rVV10 run on silver(II) fluoride (AgF₂), nanosheet finished: electronic density of states near the Fermi level (within about 0.4 eV) = 0.643 states/eV per atom
PBEsol run on trigonal C₅Si₇ (P3m1, no. 156), [1-100], [0001] shear strain component = +1.8% finished: electronic density of states near the Fermi level (within about 0.4 eV) = 0.181 states/eV per atom, E_strain = 1.072 meV atom⁻¹, stress in shear = 1.627 GPa
PBEsol run on monoclinic CdCu₃O₄ (Cm, no. 8) finished: electronic density of states near the Fermi level (within about 0.4 eV) = 0.860 states/eV per atom
r2SCAN+rVV10 run on tetragonal Ba₂MnHgS₄ (P4/mmm, no. 123), in the ferromagnetic phase finished: electronic density of states near the Fermi level (within about 0.4 eV) = 0.181 states/eV per atom, spin polarisation in the vicinity of the Fermi level = -45.73 %, maximum atom-resolved spin moment = 4.104 μ_B
PBE run on tetragonal TiVO₄ (P-42₁m, no. 113), +1% equibiaxial strain in (001) finished: electronic density of states near the Fermi level (within about 0.4 eV) = 0.390 states/eV per atom, spin polarisation in the vicinity of the Fermi level = 93.07 %, maximum atom-resolved spin moment = 0.938 μ_B, E_strain = 2.308 meV atom⁻¹, average in-plane normal stress (+ tensile, − compressive) = 3.478 GPa
r2SCAN run on trigonal In₂Al₄As₄BiP (P3m1, no. 156) finished: electronic density of states near the Fermi level (within about 0.4 eV) = 0.133 states/eV per atom
PBEsol run on MoSi7C8 (R3m), +0.5% uniaxial strain along [0001] finished: electronic density of states near the Fermi level (within about 0.4 eV) = 0.122 states/eV per atom, E_strain = 0.418 meV atom⁻¹, longitudinal stress in uniaxial tension (+) or compression (−) = 2.537 GPa
PBE+D3(BJ) run on orthorhombic Ta₂NbMoSe₈ (Imm2, no. 44), +3.6% biaxial strain parallel to (010), zero out-of-plane strain (remark: doubtful) finished: electronic density of states near the Fermi level (within about 0.4 eV) = 0.593 states/eV per atom
LAK run on monoclinic ZrTi₂N₃ (C2/m, no. 12), ordered, space group C2/m finished: electronic density of states near the Fermi level (within about 0.4 eV) = 0.412 states/eV per atom
PBEsol run on Co7AuIn4 (P2/m) finished: electronic density of states near the Fermi level (within about 0.4 eV) = 1.172 states/eV per atom, spin polarisation in the vicinity of the Fermi level = -56.45 %, maximum atom-resolved spin moment = 1.916 μ_B
PBEsol run on bilayer iridate Sr₃Ir₂O₇ (Ccce, no. 68), uniaxial strain ∥ [100]: +2% (remark: doubtful) finished: electronic density of states near the Fermi level (within about 0.4 eV) = 0.512 states/eV per atom
PBE run on orthorhombic Ta₂WMoSi₈ (Cmm2, no. 35), -3% equibiaxial strain in (100) finished: electronic density of states near the Fermi level (within about 0.4 eV) = 0.229 states/eV per atom, E_strain = 45.91 meV atom⁻¹, average in-plane normal stress (+ tensile, − compressive) = -18.55 GPa
LAK run on Ta4NbVN6 (P-6), at 7.5 GPa finished: electronic density of states near the Fermi level (within about 0.4 eV) = 0.141 states/eV per atom
SCAN run on tetragonal CsFe₂SiAs (I4mm, no. 107), non-spin-polarized finished: electronic density of states near the Fermi level (within about 0.4 eV) = 0.957 states/eV per atom
PBE run on monoclinic PbGe₅ (C2/m, no. 12), uniaxial strain ∥ [100]: +1.5% finished: electronic density of states near the Fermi level (within about 0.4 eV) = 0.220 states/eV per atom, longitudinal stress in uniaxial tension (+) or compression (−) = 1.072 GPa
PBEsol run on orthorhombic MnFe₂Ni₉ (Cmmm, no. 65), -1.5% equibiaxial strain in (100) finished: electronic density of states near the Fermi level (within about 0.4 eV) = 0.832 states/eV per atom, spin polarisation in the vicinity of the Fermi level = -32.13 %, maximum atom-resolved spin moment = 3.191 μ_B, E_strain = 6.499 meV atom⁻¹, average in-plane normal stress (+ tensile, − compressive) = -6.649 GPa
GFN1-xTB (tight binding) run on orthorhombic TaW₂MoSe₈ (Pmm2, no. 25) finished: electronic density of states near the Fermi level (within about 0.4 eV) = 0.288 states/eV per atom, arithmetic mean of the Voigt and Reuss shear moduli = 32.58 GPa, Young's modulus E in the Hill approximation = 81.35 GPa
r2SCAN run on NbWCo4 (P-6m2), +3.6% shear strain between [0001] and [1-100] finished: electronic density of states near the Fermi level (within about 0.4 eV) = 1.402 states/eV per atom, E_strain = 4.631 meV atom⁻¹, stress in shear = 3.407 GPa
PBEsol run on orthorhombic HfTi₂NbSi₈ (Amm2, no. 38), +4.5% biaxial strain parallel to (001), zero out-of-plane strain finished: electronic density of states near the Fermi level (within about 0.4 eV) = 0.388 states/eV per atom, E_strain = 64.55 meV atom⁻¹, average in-plane normal stress (+ tensile, − compressive) = 14.11 GPa
PBE run on trigonal Cr₅Te₈ (P-3m1, no. 164), under 2 GPa pressure finished: electronic density of states near the Fermi level (within about 0.4 eV) = 0.452 states/eV per atom, spin polarisation in the vicinity of the Fermi level = 59.52 %, maximum atom-resolved spin moment = 2.957 μ_B
r2SCAN+rVV10 run on rhombohedral SnGe₂Sb₂Te₆ (R3m, no. 160) finished: electronic density of states near the Fermi level (within about 0.4 eV) = 0.225 states/eV per atom
PBE run on Cu11Ni (P-6m2) (remark: doubtful) finished: electronic density of states near the Fermi level (within about 0.4 eV) = 0.423 states/eV per atom
LDA run on orthorhombic Fe₃NiB₂ (Cmcm, no. 63) finished: electronic density of states near the Fermi level (within about 0.4 eV) = 0.714 states/eV per atom, spin polarisation in the vicinity of the Fermi level = -24.21 %, maximum atom-resolved spin moment = 2.191 μ_B
LDA run on monoclinic Zr₂TiN₃ (C2/m, no. 12) finished: electronic density of states near the Fermi level (within about 0.4 eV) = 0.347 states/eV per atom
PBE+D3(BJ) run on monoclinic WTi₃S₃Se₅ (Pm, no. 6), +1.5% equibiaxial strain in (001) finished: electronic density of states near the Fermi level (within about 0.4 eV) = 0.538 states/eV per atom, E_strain = 4.444 meV atom⁻¹, average in-plane normal stress (+ tensile, − compressive) = 2.646 GPa
r2SCAN+rVV10 run on trigonal B₆Al₂P₇As (P3m1, no. 156) finished: electronic density of states near the Fermi level (within about 0.4 eV) = 0.143 states/eV per atom
r2SCAN run on CsCl-type MnZn finished: electronic density of states near the Fermi level (within about 0.4 eV) = 0.393 states/eV per atom, maximum atom-resolved spin moment = 3.824 μ_B [measured: Mn0.50Zn0.50 (alloy, β1, CsCl type, Pm-3m): ordered moment = 3.4 μB (for Mn, canted, total Mn moment, neutron diffraction)]
optB88-vdW run on rhombohedral Ta₅V₂C₆Si (R3m, no. 160) finished: electronic density of states near the Fermi level (within about 0.4 eV) = 0.476 states/eV per atom
LDA run on W4As3Te2I3 (Pm) finished: electronic density of states near the Fermi level (within about 0.4 eV) = 0.466 states/eV per atom
r2SCAN run on ZrTa3Si8 (Cm) finished: electronic density of states near the Fermi level (within about 0.4 eV) = 0.391 states/eV per atom
r2SCAN+D3(BJ) run on cubic cadmium selenide (CdSe) (Fm-3m, no. 225), initial structure: rock salt (remark: doubtful) finished: electronic density of states near the Fermi level (within about 0.4 eV) = 0.089 states/eV per atom
PBE+rVV10L run on cubic Hf₄Co₇Ge₆ (Im-3m, no. 229) finished: electronic density of states near the Fermi level (within about 0.4 eV) = 0.491 states/eV per atom